First-principles data

Q: What does PBEsol give for wurtzite InN?
A: The lowest optical phonon at the zone centre (negative if imaginary) is 83.80 cm⁻¹.